{"compound": "bare Ru(0001)", "system": "reaction CoCp2 → Co(C5H5)* + C5H5* (CoCp2 = bis(cyclopentadienyl)cobalt) at a full inhibitor layer of butanethiol (bound by BuSH → C4H9S* + ½ H2; 5.7 per nm²), 1.57 nm² cell", "method": "r²SCAN+rVV10", "remark": "not checked against measurements; from a constrained structure, not a true saddle; the inhibitors move aside, over an unknown barrier", "transition-state energy (relative to the separated reactants) [eV]": 4.19, "activation barrier (from the adsorbed state) [eV]": 4.72, "shift of the transition-state energy by the inhibitor (inhibited less uninhibited surface, each at its best site) [eV]": 5.74}
{"compound": "a-HfO₂ (6.7 OH/nm²)", "system": "reaction O-H* + Hf(MeCp)2Me(OMe) → O-Hf(MeCp)2Me* + MeOH (Hf(MeCp)2Me(OMe) = methoxo(methyl)bis(methylcyclopentadienyl)hafnium) at a full inhibitor layer of ethanol (bound by EtOH + OH* → C2H5O* + H2O; 5.9 per nm²), less one molecule per cell,, 1.19 nm² cell", "method": "r²SCAN+rVV10", "remark": "not checked against measurements; a spectator ligand has slipped on or left its metal; one patch of a glass that a learned potential made", "transition-state energy (relative to the separated reactants) [eV]": 1.84, "activation barrier (from the adsorbed state) [eV]": 2.80, "shift of the transition-state energy by the inhibitor (inhibited less uninhibited surface, each at its best site) [eV]": 2.55, "reaction energy (from the separated reactants to the adsorbed products) [eV]": 1.82, "reaction energy (from the separated reactants to the separated products) [eV]": 2.09}